First-principles data

Q: What does ωB97M(2) with measured sublimation enthalpies give for the reaction PtF6(g) + 3 Zn(C2H5)2(g) → Pt(s) + 3 Zn(g) + 6 C2H4(g) + 6 HF(g) (remark: the same calculation in ωB97M-V missed its lab check)?
A: The Δ$_r$H(298 K) is -4.39 eV.

Q: What does DFT-HSE06 give for $\mathrm{Cd_{Ga}}$ in monoclinic gallia (lowest-energy structure taken separately for each charge) (remark: the supercell may bias an open shell's anisotropy; not checked against measurements)?
A: The (0/-1) charge transition level above the VBM at -1.5% hydrostatic volume change is 0.955 eV, the (0/-1) charge transition level above the VBM at +1.5% hydrostatic volume change is 0.895 eV, the defect level E(0/-1) − E$_v$, (001) biaxial strain of -2% is 1.006 eV, the defect level E(0/-1) − E$_v$, (001) biaxial strain of +2% is 0.753 eV, the defect level E(0/-1) − E$_v$, uniaxially stressed along [100] to -1% strain is 0.931 eV and the defect level E(0/-1) − E$_v$, uniaxially stressed along [100] to +1% strain is 0.921 eV.

Q: What does rev-vdW-DF2 give for substitutional Ni replacing one N atom at a depth of 2.1 Å beneath the TiN(100) surface?
A: The perpendicular height of nickel measured from the outermost atoms of the clean surface is -1.95 Å, the off-centre displacement of the nickel atom is 0.20 Å, the distance between Ni and the closest Ti atom is 2.18 Å, the net Bader charge of Ni is -1.18 e and the largest atomic displacement in the host lattice is 0.41 Å.

Q: What does r2SCAN+rVV10 give for antipolar o-ZrO$_2$ (Pbca) with 6.25% Er cation substitution compensated by 1.56% vacancies on the O sublattice (polar-phase (001) in-plane lattice, ε$_∥$ = +2%, this phase in its lowest-energy epitaxial orientation, single quasirandom Zr$_{30}$Er$_2$O$_{63}$ supercell)?
A: The Bader charge of Er (average) is 2.20 e, the Bader charge of Zr (average) is 2.69 e and the Bader charge of O (average) is -1.35 e.

Task: estimate the PBEsol at r2SCAN's lattice result for a $\mathrm{Li_{Zn}}$-$\mathrm{Li_{Zn}}$ pair in zinc(II) selenide (Cs-symmetric defect, net charge 0).
Answer: average distance of 2 Se neighbors from the defect's Li having the shorter nearest-Se distance, 64-site supercell with one k-point 2.382 Å and mean distance from Li to 3 Se neighbours for the defect's Li with the longer distance to its nearest Se, 64-site cell, one k-point 2.447 Å

Q: What does r2SCAN+rVV10//rev-vdW-DF2 give for the step Nb(CH$_3$)$_3$Cl$_2$* + H* → Nb(CH$_3$)$_3$Cl* + HCl* on Si-terminated NbSi$_2$(10$\bar{1}$2) at a pre-existing H coverage of 9.8 per nm² (supercell area of 1.53 nm²) (remark: the same calculation in rev-vdW-DF2 missed its lab check on clean surfaces' barriers; the layer rearranges into a higher form than its reference, and a lower one may exist; the barrier may be too low, as DFT didn't follow the whole path; DFT didn't follow the whole path)?
A: The activation energy relative to the separately adsorbed reactants is 1.76 eV.

Task: estimate the DFT-r2SCAN result for a Ga atom (neighbours O at 1.82, 1.86, 1.91 and 1.94 Å; nearest metal Ga at 3.03 Å; 3.27 Å from the defect) at interstitial H (charge +1; as a hydroxyl; nearest metals Ga at 2.4 Å, Ga at 2.4 Å, Ga at 2.8 Å, Zn at 2.9 Å and Ga at 3.0 Å) in amorphous In-Ga-Zn-O (In:Ga:Zn = 1:4:1) (remark: such values missed their lab check; a learned potential made the glass).
Answer: ⁷¹Ga NMR quadrupolar coupling parameter C_Q 18.8 MHz and EFG asymmetry parameter η 0.22

Task: estimate the transition-state theory with Eckart tunneling on PBE0-D3(BJ)//ωB97X-D3(BJ) result for the gas-phase conversion of PtCl2(CO)2 to PtBrCl(CO)2 via protonolysis by HBr with release of HCl (remark: the same calculation in ωB97M-V missed its lab check on rates).
Answer: log₁₀ of the rate coefficient in cm³ molecule⁻¹ s⁻¹ at 100 °C in the high-pressure limit -19.8, log₁₀ of the rate coefficient in cm³ molecule⁻¹ s⁻¹ at 200 °C in the high-pressure limit -18.4, log₁₀ of the rate coefficient in cm³ molecule⁻¹ s⁻¹ at 300 °C in the high-pressure limit -17.5 and log₁₀ of the rate coefficient in cm³ molecule⁻¹ s⁻¹ at 400 °C in the high-pressure limit -16.8

Task: estimate the DFT-r2SCAN result for a Zn atom (bonded to 4 O; 3.72 Å from the defect) at an O vacancy holding two H (charge 0; as two H on metals; the missing O was bonded to 4 Zn; nearest metals Zn at 1.6 Å, Zn at 2.1 Å, Zn at 2.1 Å, Zn at 2.7 Å and Zn at 3.5 Å) in amorphous gallium zinc oxide with an atomic Ga:Zn ratio of 1:5 (remark: such values missed their lab check; a learned potential made the glass; includes a lasting rearrangement of the glass).
Answer: ⁶⁷Zn quadrupolar coupling constant C_Q 29.5 MHz and EFG asymmetry parameter η 0.50

Task: estimate the HSE06 on r2SCAN geometries result for an In atom (bonded to 6 O; to 5 O without the defect; 3.57 Å from the defect) at an O vacancy with one H 2.7 Å away (charge -1; as H on metal; the missing O was bonded to 1 In, 1 Ga and 1 Zn; the metals nearest to the vacant site are Ga at 1.6 Å, Zn at 1.7 Å, In at 2.3 Å, Zn at 3.2 Å and Zn at 3.7 Å) in amorphous In-Ga-Zn-O (In:Ga:Zn = 5:1:6) (remark: such values missed their lab check, which had only other elements; a learned potential made the glass; it may ionize in a larger cell; metals trap two of the electrons, and in HSE06 such forms are almost never as stable as charge +1).
Answer: C_Q(¹¹⁵In) 345 MHz

Task: estimate the LAK + Landauer transport result for Mo_Sc substitution at the Σ5 (310)[001] STGB in Cu3Au-type Al$_3$Sc (1.89 solutes per nm² of boundary) (remark: the same calculation in r2SCAN missed its lab check on pure metals' clean boundaries; may not be converged).
Answer: Δγ$_{GB}$ (specific resistance change from the clean GB) 0.23 fΩ m², AR 2.04 fΩ m², mean electron reflection probability 54.0 % and area-normalized Landauer conductance 0.2651 ×10¹⁵ S/m²

Q: What does ωB97X-D3(BJ) give for the reactant-side complex (gas-phase ligand exchange, GaHF$_2$ + AlH$_3$ → GaH$_2$F + AlH$_2$F) (spin multiplicity 1)?
A: The scissile Ga–F bond distance is 1.75 Å, the Mayer bond order of the reaction's scissile Ga–F bond is 1.01, the scissile Al–H bond distance is 1.78 Å, the Mayer bond order of the reaction's scissile Al–H bond is 0.46, the Ga-H bond distance (bond that forms during the reaction) is 1.71 Å and the Ga–H Mayer BO (bond made in the reaction) is 0.47.

Task: estimate the r2SCAN on HSE06 geometries result for a $\mathrm{Ta_{Hf}}$-$\mathrm{Zr_{Hf}}$ pair in baddeleyite-type hafnium dioxide (charge 0, spin 1/2, about C1 symmetry, nucleus: O with 1 Ta at 2.01 Å and 2 Hf at 2.08 to 2.13 Å, 2.01 Å from the atom with the most spin) (remark: in a test radical the isotropic part was over 25% off the all-electron value).
Answer: ¹⁷O isotropic hyperfine coupling constant 1.02 MHz and anisotropic part b of the ¹⁷O hyperfine interaction (A∥ = a$_{iso}$ + 2b) -2.62 MHz

Q: What does r2SCAN+rVV10//rev-vdW-DF2 give for CH3CH(CH2)NCHCNC(CH3)CH3 adsorbed on Co/Si-terminated CoSi2(110) (remark: the same calculation in rev-vdW-DF2 missed its lab check)?
A: The energy of formation from CH$_4$(g), NH$_3$(g) and H$_2$(g) is 7.56 eV.

Task: estimate the RPBE//r2SCAN+rVV10 result for the ligand transfer F* + NbCl5 → Cl* + NbFCl4, which hands Cl to a top Zr atom (originally bonded to 5 F and 3 O) on fluorinated monoclinic ZrO2(-111), with 18.0 F per nm² (1.33 nm² cell) (remark: r2SCAN+rVV10 missed its lab check on barriers; a higher saddle may lie on the way; the starting site has a lower form; the surface is metastable, as it has a lower form).
Answer: barrier height measured from the adsorbed state 0.80 eV, transition-state energy relative to the separated reactants 1.27 eV and reverse activation barrier relative to the adsorbed products 0.04 eV

Task: estimate the r2SCAN+rVV10 result for initially clean MgO(100) after S-for-O substitution at 11.4 nm⁻² (1.41 nm² supercell) (remark: a rebuilt layer, which a real surface needn't reach; the slab may be too thin).
Answer: mean Bader charge before modification of surface Mg bonded to 1 S of the added atoms 1.74 e, Q$_{Bader}$ (mean, after modification) of surface Mg bonded to 1 added S 1.74 e, initial mean bond distance to back-bonded O neighbours, intact bonds, for surface Mg that takes up 1 added S 2.102 Å and d$_{bb}$(Mg–O), mean over intact back bonds, after modification, surface Mg bonded to 1 added S 2.108 Å

Q: What does r2SCAN+rVV10 give for an O atom (in C11H19O2; bonded to C, and to 2 Mo of the surface; one of 2 alike) of reacted 2,2,6,6-tetramethyl-3,5-heptanedione (enol) (split into C11H19O2 (on Mo) and H (on O)) on p(2×1)-O/Mo(110) (0.5 ML, threefold hollow) (adsorbed at an areal density of 0.55/nm²) (remark: other products may be lower)?
A: The r(O-C) is 1.30 Å, the shortest O–Mo bond length to the surface is 2.19 Å, the max. O-Mo bond length (adsorbate-substrate) is 2.27 Å and the height h above the top non-H atom of the adsorbate-free slab is 0.6 Å.

Task: estimate the r2SCAN molecular dynamics result for one impact of a neutral 15 eV Ar atom on free sheet of graphene (incident along the normal, aimed at a point 0.1 Å from the highest C atom, on a line that passes 0.10 Å from C at the top and 1.36 Å from C at the top, slab at 0 K, depths below the host's highest atom, negative above it) (remark: one trajectory, not a mean).
Answer: slab KE at t = 1.3 fs 0.00 eV, slab KE at t = 8.9 fs 0.00 eV, slab KE at t = 16.8 fs 0.10 eV, slab KE at t = 28.6 fs 3.34 eV, slab KE at t = 70.2 fs 7.77 eV and slab KE at t = 98.8 fs 7.42 eV

Q: What does BEEF-vdW on rescaled rev-vdW-DF2 geometries give for atomic F on the ferromagnetic Co(0001) surface (2.1 F atoms/nm², most stable site) (remark: the same calculation in rev-vdW-DF2 missed its lab check on pure metals)?
A: The F adsorption energy relative to gas-phase HF − ½ H$_2$, negative when exothermic is -0.58 eV.

Q: What does DD-PBE0 on HSE06 geometries give for C on O's site next to Sr on Hf's site in HfZrO4 (space group Pc) (polar orthorhombic phase, Hf and Zr in alternate (001) planes, charge +1, spin 1/2, on the O site with 2 Hf and 2 Zr at a mean 2.19 Å, about C1 symmetry, nucleus: Zr with 7 O at 2.01 to 2.31 Å, 3.26 Å from the atom with the most spin) (remark: this charge is never the stable one)?
A: The ⁹¹Zr quadrupole coupling constant C$_Q$ is -42.1 MHz and the net spin within the atom's Voronoi cell is 0.012 electrons.

Task: estimate the r2SCAN-D4//ωB97X-D3(BJ) result for the reactant-side complex (gas-phase protolysis, Nb(NH$_2$)Cl$_4$ + NH$_3$ → Nb(NH$_2$)$_2$Cl$_3$ + HCl) (spin multiplicity 1) (remark: not checked against measurements).
Answer: relative enthalpy at 298 K (vs. separated reactants) -82.5 kJ/mol

Q: What does HSE06 (partly with r2SCAN force constants) + T-matrix and Boltzmann transport give for Pd on Si's site in 4H-SiC (space group P63mc) (4H polytype, hexagonal (h) Si site, charge +2, no free-carrier scattering, 1e20 defects/cm³, 300 K, relaxation-time approximation) (remark: the same calculation in r2SCAN missed its lab check on dopants that give free carriers; the defect's scattering is probably a little low; from a small supercell, whose images affect the defect strongly)?
A: The cut-off frequency below which phonon modes account for 50% of the lattice heat conduction is 2.6 THz and the phonon MFP Λ at κ$_{cum}$/κ$_L$ = 50% is 1200 nm.

Task: estimate the G0W0@ωB97X-D3(BJ)//ωB97X-D3(BJ) result for gaseous Rh(C4H6) (name: (butadiene)rhodium) (remark: not checked against measurements).
Answer: IE of occupied level 1, numbered from the top with degenerate levels merged 6.4 eV, IE of occupied level 2, numbered from the top with degenerate levels merged 7.0 eV, IE of occupied level 3, numbered from the top with degenerate levels merged 7.5 eV, IE of occupied level 4, numbered from the top with degenerate levels merged 7.7 eV, IE of occupied level 5, numbered from the top with degenerate levels merged 8.0 eV and IE of occupied level 6, numbered from the top with degenerate levels merged 8.2 eV

Q: What does LC-ωPBE-D3(BJ)/SMD//B3LYP-D4 give for the aqueous scission of the silicon–oxygen bond in Si(OSiH$_3$)$_2$F-OSiH$_3$ (a molecular model for SiO$_2$) by H$_3$PO$_4$ in the presence of H$_3$O⁺ (3 additional explicit water molecules, 1 M preassociated etchant, associative pathway) (remark: this method missed its lab check)?
A: The Gibbs energy change ΔG for forming the prereaction complex from the separated reactants at 25 °C is 25.4 kJ/mol, the ΔG‡(TS1) vs. separated reactants (Si–O formation, 25 °C) is 61.0 kJ/mol, the Gibbs free energy of the first intermediate (adduct) relative to the separated reactants at 25 °C is 48.6 kJ/mol, the Gibbs free energy change from the isolated reactants to the second transition state (hydrogen transfer) at 25 °C is 57.7 kJ/mol and the Gibbs free energy change from the isolated reactants to transition state 3 (silicon–oxygen bond scission) at 25 °C is 66.3 kJ/mol.